Calculated properties

We ran r²SCAN on SrIrO3 (R-3) (remark: the magnetic order is undecided) and found that its net magnetization is 0.00 μB/atom.

When Th3N2 (P-3m1) is calculated with r²SCAN, the net magnetization is 0.00 μB/atom.

When CaC (Cmcm) is calculated with r²SCAN, the net magnetization is 0.00 μB/atom.

We ran r²SCAN+rVV10 on SrIn2Se2S2 (F222) and found that its net magnetization is 0.00 μB/atom.

We ran r²SCAN+U on Ba2CuNbO6 (Fm-3m) and found that its net magnetization is 0.00 μB/atom.

When TiOS (I4/m) is calculated with r²SCAN+rVV10, the net magnetization is 0.00 μB/atom.

We ran r²SCAN on SnBi4As3 (R3m) and found that its net magnetization is 0.00 μB/atom.

We ran r²SCAN on PdAl2O4 (I-42d) and found that its net magnetization is 0.00 μB/atom.

We ran GGA-PBEsol on Fr2SiO3 (C2/m) and found that its net magnetization is 0.00 μB/atom.

When GeS2 (P-4m2) is calculated with r²SCAN, the net magnetization is 0.00 μB/atom.

We ran HSE on SiC (Pbam) and found that its net magnetization is 0.00 μB/atom.

When TbTeF (R3m) is calculated with r²SCAN (remark: 4f moments left out), the net magnetization is 0.00 μB/atom.